Simulation summary

Within r2SCAN, an O atom (bonded to 3 In and 1 Zn; 2.98 Å from the defect) at an O vacancy (charge +2; the missing O was bonded to 2 In, 1 Ga and 1 Zn; nearest metals In at 2.4 Å, In at 2.5 Å, Ga at 2.6 Å, Zn at 2.9 Å and Zn at 3.0 Å) in amorphous 3:2:1 indium-gallium-zinc oxide (remark: such values missed their lab check; a learned potential made the glass) is found to have a ¹⁷O quadrupolar coupling constant C_Q of -3.51 MHz and an EFG asymmetry parameter η of 0.63.
Within LAK on r2SCAN geometries, an O atom (bonded to 2 In and 1 Ga at 1.86 to 2.16 Å) in amorphous In-Ga-Zn oxide (In:Ga:Zn = 2:3:1) (defect-free, quenched sample 6) (remark: such values missed their lab check; a learned potential made the glass) is found to have a ¹⁷O quadrupolar coupling constant C_Q of 2.98 MHz.
An O atom (bonded to 2 In and 2 Zn; 3.16 Å from the defect) at interstitial H (charge -1; as a hydroxyl; nearest metals In at 2.3 Å, Zn at 2.5 Å, In at 2.5 Å, In at 2.7 Å and Zn at 3.0 Å) in amorphous 5:1:3 indium-gallium-zinc oxide was studied in HSE06 on r2SCAN geometries (remark: such values missed their lab check; a learned potential made the glass; metals trap two of the electrons, and in HSE06 such forms are almost never as stable as charge +1; includes a lasting rearrangement of the glass), where its ¹⁷O quadrupolar coupling constant C_Q equals 2.26 MHz.
Within LAK on r2SCAN geometries, an O atom (bonded to 1 In and 2 Ga at 1.82 to 2.15 Å) in amorphous In-Ga mixed oxide with a molar In-to-Ga ratio of 2:1 (quenched, defect-free, sample ID 3) (remark: such values missed their lab check; a learned potential made the glass) is found to have a ¹⁷O quadrupolar coupling constant C_Q of 5.52 MHz.